When ScMn5Ga7 (Imm2) is calculated with r2SCAN meta-GGA, the mean atomic volume is 15.3 Å³ per atom.
When ordered In0.125Ga0.75Al0.125 (Amm2) is calculated with r2SCAN meta-GGA, the real dielectric function ε_1(633 nm) is -50 and the optical dielectric constant (imaginary part, 633 nm) is 21.
When K2TlVSe4 (I-42m) is calculated with r2SCAN+rVV10, the mean atomic volume is 29.5 Å³ per atom.
We ran r2SCAN+U on K5UBr8 (I-4) and found that its mean net atomic charge of K from Bader analysis is 0.85 e, its mean net atomic charge of U from Bader analysis is 2.06 e and its mean net atomic charge of Br from Bader analysis is -0.79 e.
We ran r2SCAN meta-GGA on SrTiIrO6 (P312) and found that its Ti 3d orbital occupancy per atom is 1.9, its Ti 3d-band center vs. VBM (occupied states) is -3.58 eV, its Ir 5d orbital occupancy per atom is 6.0, its Ir 5d-band center vs. VBM (occupied states) is -5.00 eV, its O 2p orbital occupancy per atom is 4.9 and its O 2p-band center vs. VBM (occupied states) is -2.90 eV.
When Ag3Sc2SnSe6 (C2/m) is calculated with r2SCAN meta-GGA, the 400–700 nm absorption cross section per volume of a sphere in water in the small-particle limit is 7.2 μm²/μm³ and the 700–1350 nm absorption cross section per volume of a sphere in water in the small-particle limit is 3.5 μm²/μm³.
We ran r2SCAN meta-GGA on PtAuSn4 (P4/mmm) and found that its free-carrier plasma frequency is 5.85 eV, its root mean square (RMS) electron velocity on the Fermi surface is 9.01 ×10⁵ m/s, its ρλ is 13.7 ×10⁻¹⁶ Ω m², its ħω_p,min is 5.51 eV, its highest plasma frequency ω_p in any direction is 6.46 eV and its resistivity–mean free path product along the best axis is 11.3 ×10⁻¹⁶ Ω m².
When SrCaSi (P4/nmm) is calculated with r2SCAN meta-GGA, the EFG V_zz (Sr) is -1.81 ×10²¹ V/m², the asymmetry parameter η of the Sr EFG tensor is 0.00, the magnitude of the Sr quadrupole coupling constant is 13.3 MHz, the Sr NQR frequency ν_NQR (highest line) is 2.22 MHz, the EFG V_zz (Ca) is 0.61 ×10²¹ V/m² and the asymmetry parameter η of the Ca EFG tensor is 0.00.
When C4H8N2O6U (C2/c) is calculated with r2SCAN+rVV10, the second-order elastic constant C11 is 58.4 GPa, the second-order elastic constant C12 is 15.5 GPa, the second-order elastic constant C13 is 12.4 GPa, the second-order elastic constant C22 is 18.2 GPa, the second-order elastic constant C23 is 22.1 GPa and the second-order elastic constant C33 is 66.4 GPa.
When Tl2RuOF5 (I4mm) is calculated with r2SCAN meta-GGA, the mean atomic volume is 17.4 Å³ per atom.
When CdBrCl (R3m) is calculated with r2SCAN+rVV10, the shortest Cd–Cl bond length is 2.66 Å and the shortest Cd–Br bond length is 2.76 Å.
When MoNi6Zn (P4/mmm) is calculated with r2SCAN meta-GGA, the real dielectric function ε_1(633 nm) is -10 and the optical dielectric constant (imaginary part, 633 nm) is 39.
When CeCmV2O8 (I-4m2) is calculated with r2SCAN+U, the mean net atomic charge of Ce from Bader analysis is 2.25 e, the average Bader charge of Cm is 2.24 e, the mean net atomic charge of V from Bader analysis is 2.28 e and the mean net atomic charge of O from Bader analysis is -1.13 e.
We ran r2SCAN+rVV10 shifted to the HSE06 gap on BaSrMnS3 (Pnma) and found that its refractive index n_a at 589 nm is 2.32, its refractive index for 589 nm light polarised parallel to the b-axis is 2.38 and its refractive index n in the crystallographic c direction at λ = 589 nm is 2.33.
We ran r2SCAN+U on Ba3Mn2TaO9 (C2/m) and found that its effective mass of holes at an angle of 2° to [10−1] is 0.17 m0, its effective mass of holes in the b direction is 3.7 m0 and its effective mass of holes at an angle of 18° to [101] is 4.3 m0.
We ran r2SCAN meta-GGA on HfTi2NiRh2Al3 (Amm2) and found that its free-carrier plasma frequency is 1.54 eV, its root mean square (RMS) electron velocity on the Fermi surface is 2.69 ×10⁵ m/s, its ρλ is 58.1 ×10⁻¹⁶ Ω m², its ħω_p,min is 0.81 eV, its highest plasma frequency ω_p in any direction is 2.38 eV and its resistivity–mean free path product along the best axis is 25.2 ×10⁻¹⁶ Ω m².
We ran r2SCAN meta-GGA on ZrNi5Sb (P4/mmm) and found that its 400–700 nm absorption cross section per volume of a sphere in water in the small-particle limit is 13 μm²/μm³ and its 700–1350 nm absorption cross section per volume of a sphere in water in the small-particle limit is 2.9 μm²/μm³.
When TlNbF6 (R-3) is calculated with r2SCAN meta-GGA, the mean net atomic charge of Tl from Bader analysis is 0.95 e, the mean net atomic charge of Nb from Bader analysis is 3.16 e and the mean net atomic charge of F from Bader analysis is -0.69 e.
When Ba6RhPd2Pt (R3) is calculated with r2SCAN meta-GGA, the second-order elastic constant C11 is 38.2 GPa, the second-order elastic constant C12 is 20.8 GPa, the second-order elastic constant C13 is 20.3 GPa, the second-order elastic constant C33 is 34.1 GPa, the second-order elastic constant C44 is 12.0 GPa and the second-order elastic constant C14 is -1.0 GPa.
When Cu2Cd3Cl8 (C2/m) is calculated with r2SCAN+rVV10, the density of states effective mass of holes is 7.6 m0, the effective density of states in the valence band at 300 K is 5.2e+20 cm⁻³ and the ΔE(VB1–VB2) is 0.01 eV.
We ran r2SCAN+rVV10 on TlAsO2 (Cc) and found that its shortest As–O bond length is 1.72 Å and its shortest Tl–O bond length is 2.62 Å.
We ran r2SCAN meta-GGA on PtCu4Ga (P-3m1) and found that its DOS at E_F is 0.32 per eV per atom.
We ran HSE06 hybrid DFT on MgTaOsAl (F-43m) and found that its theoretical min. direct gap is 1.53 eV, its theoretical fundamental gap including spin–orbit effects is 0.96 eV and its theoretical direct band gap with SOC is 1.43 eV.
We ran r2SCAN+rVV10 on Y6SbAs3Se2 (C2/m) and found that its L* value is 59, its a* coordinate in CIELAB color space is -1, its CIELAB b* (+ yellow, − blue) is -8 and its chroma (C*_ab) is 8.
We ran r2SCAN with spin–orbit coupling on BaY2Se4 (Cmcm) and found that its r2SCAN+SOC band gap is 1.24 eV.
When Pt5Te4 (P21/c) is calculated with r2SCAN meta-GGA (remark: metallic, and in good metals electrons carry most of the heat), the Pugh's ratio B/G is 3.04, the longitudinal sound velocity is 3.77 km/s, the transverse wave speed c_T is 1.80 km/s, the average elastic wave velocity v_m is 2.03 km/s, the Debye temperature is 216 K and the minimum lattice thermal conductivity κ_min is 0.53 W/(m·K).
We ran r2SCAN meta-GGA on NiIr (P4/mmm) and found that its ρλ along the worst axis is 10.4 ×10⁻¹⁶ Ω m².
We ran r2SCAN meta-GGA on LuRhPo (F-43m) and found that its real dielectric function ε_1(633 nm) is 13 and its optical dielectric constant (imaginary part, 633 nm) is 11.
We ran HSE06 hybrid DFT on Rb2Ag2NpTe4 (C2/m) and found that its theoretical min. direct gap is 0.87 eV.
When Ni3AgZn4 (R-3m) is calculated with r2SCAN meta-GGA, the free-carrier plasma energy without interband screening is 6.43 eV, the smallest principal Drude plasma energy ħω_p is 6.32 eV, the position of the lowest plasmon resonance is 12.84 eV, the plasmonic quality factor −ε_1/ε_2 at 633 nm is 0.63, the total solar absorptance of an opaque surface is 35 % and the visible light transmittance of a 10 nm film is 43 %.
When Ba5Pd6Ge6 (Im-3m) is calculated with r2SCAN meta-GGA, the mean atomic volume is 24.3 Å³ per atom.
We ran r2SCAN meta-GGA on Mg4TiRh5 (P4/mmm) (remark: metallic, and in good metals electrons carry most of the heat) and found that its Pugh's ratio B/G is 1.98, its longitudinal sound velocity is 5.63 km/s, its transverse wave speed c_T is 3.09 km/s, its average elastic wave velocity v_m is 3.45 km/s, its Debye temperature is 419 K and its minimum lattice thermal conductivity κ_min is 1.1 W/(m·K).